First-principles data

gaseous IrOCl(CO)2 was studied in PW6B95-D3(BJ)//ωB97X-D3(BJ) (remark: a ground state's spin is unsure; strong spin-orbit coupling is left out), where its singlet energy relative to the triplet equals 11.7 kJ mol⁻¹.

Within PW6B95-D3(BJ)//ωB97X-D3(BJ), gaseous RhO(hfac)(CO) (hfac: hexafluoroacetylacetonate) (remark: the singlet is spin-contaminated, so the true gap may be twice this) is found to have a singlet energy relative to the triplet of 31.8 kJ mol⁻¹.

gaseous PtF5I was studied in PBE0-D3(BJ)//ωB97X-D3(BJ) (remark: the singlet is spin-contaminated, so the true gap may be twice this; strong spin-orbit coupling is left out), where its singlet energy relative to the triplet equals 1.9 kJ mol⁻¹.

gaseous Mo(CH3)2Cl2 was studied in PBE0-D3(BJ)//ωB97X-D3(BJ) (remark: the singlet is spin-contaminated, so the true gap may be twice this), where its singlet energy relative to the triplet equals 39.9 kJ mol⁻¹.

gaseous Ni(Me-amd)Cl (Me-amd: N,N'-dimethylacetamidinate) was studied in r²SCAN-D4//ωB97X-D3(BJ) (remark: the singlet is spin-contaminated, so the true gap may be twice this), where its singlet energy relative to the triplet equals 33.7 kJ mol⁻¹.